First-principles data

r2SCAN+rVV10 predicts that Pr$_{2}$O$_{2}$Te(102) on AgScSe$_{2}$(10-14) has a work of separation of 1.38 J/m², a shortest distance across of 1.99 Å and an interface dipole of -1.41 eV. r2SCAN+rVV10 predicts that Pnma BaCO3(100) on P4bm Ba2TiSi2O8(100) has a work of separation of 1.15 J/m², a shortest distance across of 2.14 Å and an interface dipole of -0.0962 eV. r2SCAN+rVV10 gives R-3m Bi3Se4(0001) on Fm-3m CoSi2(111) a work of separation of 1.10 J/m², a shortest distance across of 2.36 Å and a contact potential of -0.504 eV. r2SCAN+rVV10 predicts that TmAu(111) on FeNi$_{3}$(111) has a work of separation of 3.14 J/m², a shortest distance across of 2.58 Å and a contact potential of -1.47 eV. r2SCAN+rVV10 gives AgGaS$_{2}$(101) on tetragonal BaTiO$_{3}$(100) a work of separation of 0.916 J/m², a shortest distance across of 1.87 Å and an interface dipole of 1.48 eV. r2SCAN+rVV10 gives P-3m1 SrMg2As2(0001) on P63/mmc WSe2(0001) a work of separation of 0.388 J/m², a shortest distance across of 3.01 Å and an interface dipole of -0.0959 eV. r2SCAN+rVV10 predicts that GaAs(110) on ZrOS(110) has a work of separation of 1.22 J/m², a shortest distance across of 2.43 Å and an interface dipole of 0.211 eV. r2SCAN+rVV10 gives P6/mmm LaCu2(0001) on Pm-3m LuPd(111) a work of separation of 2.68 J/m², a shortest distance across of 2.51 Å and a contact potential of 0.371 eV.